Computed values

We ran PBEsol on r2SCAN+rVV10 geometries on a shorted capacitor of polar (Pca21) Hf0.5Zr0.5O2 (001) between Ti-ended TiN(111) electrodes (8 cation planes thick, ordered alloy, rock-salt TiN strained to fit the film, abrupt single-domain model, polarization counted from cubic fluorite, with 1/2 O removed and 1/2 N added for each outermost cation at its top interface, at the top electrode) (remark: the same calculation in r2SCAN+rVV10 missed its lab check; includes any change in the interface's bonding) and found that its electron barrier change ΔΦn upon polarization switching (away from the electrode minus toward it) is 0.54 eV.
When a shorted capacitor of wurtzite Al0.67Sc0.33N (0001) between Mo(110) electrodes (8 cation planes thick, ordered alloy with zigzag chains of the rarer cation, bcc Mo strained to fit the film, abrupt single-domain model, with 1 N removed and 1 O added for each outermost cation at its top interface, at the top electrode) is calculated with r2SCAN+rVV10 (remark: this method missed its lab check; includes any change in the interface's bonding), the electron barrier change ΔΦn upon polarization switching (away from the electrode minus toward it) is 0.09 eV and the effective screening length λ_eff is 0.004 Å.
When a shorted capacitor of polar (Pca21) Hf0.5Zr0.5O2 (001) between W(110) electrodes (8 cation planes thick, ordered alloy, bcc W strained to fit the film, abrupt single-domain model, polarization counted from cubic fluorite, with 1/2 O added for each outermost cation at its top interface, at the bottom electrode) is calculated with PBEsol with a finer k-mesh on r2SCAN+rVV10 geometries (remark: the same calculation in r2SCAN+rVV10 missed its lab check; includes any change in the interface's bonding), the electron barrier change ΔΦn upon polarization switching (away from the electrode minus toward it) is -0.45 eV.